Calculated properties

crystal & symmetry & system & functional & remark & result \\
\hline
Ca2Rh3Ni & R-3m & neutral interstitial C atom (C_i), supercell size: 24 atoms & r2SCAN & - & maximum host-atom displacement 0.311 Å \\
IrCoNi4Al6 & I4mm & neutral Ni-on-Al antisite (Ni_Al) (next to 6 Al, 2 Co, 2 Ir and 4 Ni), vs. pure elements, 24 atoms/cell & r2SCAN+rVV10 & - & energy of formation 1.60 eV \\
CeFe2P2 & I4/mmm & La substituting for Ce, 1 in 5 & PBEsol & - & energy of substitution 0.15 eV \\
InGe6Te8 & R-3 & - & rMS-RPBEl & - & DOS near E_F (about ±0.4 eV) 0.356 states/eV per atom \\
Al4CN2O & I-42m & neutral vacant C site (Va_C), supercell size: 40 atoms & AM05 & - & net spin magnetization integrated over the cell 2 μ_B; maximum atom-resolved spin moment 0.076 μ_B \\
TaGaOCl4 & C2 & two-dimensional structure, 1 monolayer & r2SCAN+rVV10 & - & cleavage energy E_cl 0.23 J/m2 \\
K4HClBr2 & P2/m & neutral interstitial Cu atom (Cu_i), vs. pure elements, 32 atoms/cell & r2SCAN+D3(BJ) & - & energy of formation 2.35 eV \\
KNa2NiO2 & I4/mmm & - & PBEsol+SOC & doubtful: the average over energy may be far from the value at the Fermi level itself, and can even change the other way & DOS near E_F (about ±0.4 eV) 0.449 states/eV per atom \\